Simulation summary

Crystal & Space group & System & Functional & Remark & Result \\
\hline
ilmenite-type ZnTiO3 & R-3 & -0.5% uniaxial strain along [0001] & rigid-ion Morse (force field) & - & strain energy per atom 0.201 meV/atom; uniaxial stress (tension positive) -1.255 GPa \\
SnClI & No. 62 & -0.5% strain applied along the [010] axis & r2SCAN+rVV10 & - & strain energy per atom 0.087 meV/atom; uniaxial stress (tension positive) -0.155 GPa \\
MgTe & F-43m & +1% biaxial strain in the (110) plane, other dimensions held & WC & - & strain energy per atom 1.695 meV/atom; average in-plane stress (σ$_{xx}$ + σ$_{yy}$)/2 (tensile > 0) 0.776 GPa \\
Ba2LaRuO6 & R-3 & -0.8% uniaxial strain along [1-100] & SevenNet-l3i5 (machine-learned potential) & - & strain energy per atom -0.220 meV/atom; uniaxial stress (tension positive) -0.006 GPa \\
Hg$_3$Be$_2$S$_5$ & No. 160 & -2% strain applied along the [0001] axis & PET-OMat-S (machine-learned potential) & - & strain energy per atom 3.014 meV/atom; uniaxial stress (tension positive) -2.163 GPa \\
VNi & P4/mmm & +1% uniaxial strain along [001] & MACE-MPA-0 (machine-learned potential) & - & strain energy per atom 0.964 meV/atom; uniaxial stress (tension positive) 2.571 GPa \\
Co$_2$Al$_5$ & No. 194 & ε$_{biax}$ = +0.8% in the (11$\bar{2}$0) plane & SevenNet-0 (machine-learned potential) & - & strain energy per atom 0.719 meV/atom; average in-plane stress (σ$_{xx}$ + σ$_{yy}$)/2 (tensile > 0) 1.035 GPa \\
BaCu2O2 & I41/amd & +3% biaxial strain in the (110) plane, other dimensions held & HSE06 hybrid DFT & doubtful: two programs disagree under PBEsol & strain energy per atom 14.49 meV/atom \\
half-Heusler ErNiSb & F-43m & -1% biaxial strain in the (110) plane & MACE-MPA-0 (machine-learned potential) & - & strain energy per atom 2.680 meV/atom; average in-plane stress (σ$_{xx}$ + σ$_{yy}$)/2 (tensile > 0) -2.068 GPa \\
VGe$_2$ & No. 180 & ε$_{biax}$ = -2% in the (0001) plane & DFT (PBEsol) & - & strain energy per atom 12.82 meV/atom; average in-plane stress (σ$_{xx}$ + σ$_{yy}$)/2 (tensile > 0) -7.320 GPa \\
Pd$_6$CoAl$_2$ & No. 69 & ε$_{biax}$ = +2% in the (001) plane & PET-OMat-S (machine-learned potential) & - & strain energy per atom 6.456 meV/atom; average in-plane stress (σ$_{xx}$ + σ$_{yy}$)/2 (tensile > 0) 3.349 GPa \\
HfSnS2Te2 & P-3m1 & +1% biaxial strain in the (0001) plane & rev-vdW-DF2 & doubtful & strain energy per atom 1.647 meV/atom \\